## Sc3Zr3MnAs2 in P-62m
r²SCAN results
interband ε2 (0.5 eV): 46
interband ε2 (0.75 eV): 49
interband ε2 (1 eV): 39
interband ε2 (1.25 eV): 28
interband ε2 (1.5 eV): 24
interband ε2 (2 eV): 18

## Ag4 In3 Sr2 in Cmce
r²SCAN results
interband ε2 (3 eV): 5.1
interband ε2 (5 eV): 3.9

## ScRhIn2 in I4/mmm
r²SCAN results
interband ε2 (3 eV): 14
interband ε2 (5 eV): 7.4

## LaIrAsF in P4/nmm
r²SCAN results
interband ε2 (3 eV): 16
interband ε2 (5 eV): 6.3

## YPdSn2 in P4/nmm
r²SCAN results
interband ε2 (3 eV): 14
interband ε2 (5 eV): 9.6

## As1 Ni8 Si2 in C2/m
r²SCAN results
interband ε2 (0.5 eV): 67
interband ε2 (0.75 eV): 44
interband ε2 (1 eV): 35
interband ε2 (1.25 eV): 28
interband ε2 (1.5 eV): 23
interband ε2 (2 eV): 16

## Al4 Ni1 Sc1 in Pmma
r²SCAN results
interband ε2 (0.5 eV): 45
interband ε2 (0.75 eV): 28
interband ε2 (1 eV): 35
interband ε2 (1.25 eV): 43
interband ε2 (1.5 eV): 44
interband ε2 (2 eV): 30

## NdCoAsO in P4/nmm
r²SCAN results
interband ε2 (0.5 eV): 3.7
interband ε2 (0.75 eV): 1.7
interband ε2 (1 eV): 4.7
interband ε2 (1.25 eV): 6.0
interband ε2 (1.5 eV): 9.8
interband ε2 (2 eV): 9.0

## Ag3 Sn1 Zn1 in P2_1/m
r²SCAN results
interband ε2 (0.5 eV): 93
interband ε2 (0.75 eV): 62
interband ε2 (1 eV): 39
interband ε2 (1.25 eV): 28
interband ε2 (1.5 eV): 20
interband ε2 (2 eV): 13

## Pd3 Pt1 W2 in Pmm2
r²SCAN results
interband ε2 (3 eV): 27
interband ε2 (5 eV): 9.3

## Ca1 In4 Ni2 Y1 in Amm2
r²SCAN results
interband ε2 (0.5 eV): 51
interband ε2 (0.75 eV): 36
interband ε2 (1 eV): 26
interband ε2 (1.25 eV): 21
interband ε2 (1.5 eV): 22
interband ε2 (2 eV): 19

## Ga2 In1 Ru1 Sc4 in R-3m
r²SCAN results
interband ε2 (0.5 eV): 48
interband ε2 (0.75 eV): 38
interband ε2 (1 eV): 39
interband ε2 (1.25 eV): 31
interband ε2 (1.5 eV): 24
interband ε2 (2 eV): 16